DFT results

| compound | symmetry | system | method | remark | defect formation energy [eV] |
|---|---|---|---|---|---|
| Sr6ZnIn | C2/m | neutral H_{i}, 32-atom host supercell, chemical potentials taken from the elemental phases | BEEF-vdW | doubtful: it includes the strain energy of another functional's geometry | -0.65 |
| ordered Ta0.25Nb0.75W0.75Mo0.25 | R3m | neutral Nb_{W} (next to 1 Mo, 4 Nb, 3 Ta and 6 W), 32-atom host supercell, chemical potentials taken from the elemental phases | MACE-MPA-0 (machine-learned potential) | - | 0.21 |
| RuPt2 | I4/mmm | neutral H_{i}, 27-atom simulation cell, Ru-rich chemical potentials | hybrid DFT (HSE06) | doubtful: it includes the strain energy of another functional's geometry | 0.70 |
| Ta2TiC2Si | I4mm | neutral V_{Ta} (5-fold site), 30-atom host supercell, chemical potentials taken from the elemental phases | DFT (PBEsol) | - | 7.84 |
| Hf3PdNiAuAl3 | P3 | neutral Pd_{Hf}, 27-atom host supercell, chemical potentials taken from the elemental phases | SevenNet-0 (machine-learned potential) | - | 0.43 |
| Mg2Cd4S3Se3 | P3m1 | neutral V_{Se} (next to 3 Cd and 1 Mg), 48-atom host supercell, chemical potentials taken from the elemental phases | PET-OMAD-S (machine-learned potential) | - | 2.75 |
| YSc5S6 | C2/m | neutral N_{i}, 36-atom host supercell, chemical potentials taken from the elemental phases | hybrid DFT (HSE06) | doubtful: it includes the strain energy of another functional's geometry | -0.16 |
| Y2ZrO5 | C2/c | neutral V_{Zr}, 32-atom host supercell, chemical potentials taken from the elemental phases | hybrid DFT (HSE06) | doubtful: it includes the strain energy of another functional's geometry | 16.21 |
| PbCd3Se3Te | Pmm2 | neutral Cd vacancy (next to 2 Se and 2 Te), 32-atom cell, from the pure elements | DFT (r2SCAN) | - | 2.44 |
| In6Se3S2 | C2/m | neutral S interstitial, 33-atom cell, from the pure elements | DFT (r2SCAN) | - | -0.27 |
| PtGe2 | P-1 | neutral V_{Pt}, 36-atom simulation cell, Ge-rich chemical potentials | MACE-MPA-0 (machine-learned potential) | - | 1.77 |
| ordered Mg0.5Cd0.25Zn0.25O | P4/mmm | neutral V_{Zn}, 32-atom host supercell, chemical potentials taken from the elemental phases | hybrid DFT (HSE06) | doubtful: it includes the strain energy of another functional's geometry | 4.90 |